DFT results

r2SCAN with HSE06 band edges run on ferroelectric LiTaO3, Ru_Ta (remark: such peaks were too low in GaN) finished: PL band maximum ħω_max for radiative capture of a VBM hole in charge state -1 = 2.29 eV
HSE06-D3(BJ)//r2SCAN+rVV10 run on α-cristobalite SiO2(101) with NH2 at an areal density of 4.9 × 10¹⁴ cm⁻², reaction N-H* + SiH3(NiPr2) → N-SiH3* + HNiPr2 (first ligand exchange), 1.63 nm² supercell (remark: the surface is metastable, as it has a lower form) finished: theoretical thin-slab Eg including surface states prior to reaction = 6.01 eV, highest occupied orbital energy E_HOMO of the unreacted slab (vacuum level at zero) = -6.71 eV, position of the initial slab's lowest empty electronic state relative to E_vac = -0.71 eV, theoretical thin-slab band gap with surface states for the activated complex = 4.84 eV, theoretical thin-slab Eg including surface states after reaction and desorption of any gaseous byproduct = 6.06 eV, ε_HOMO of the product slab relative to the vacuum level after removal of any volatile product = -6.87 eV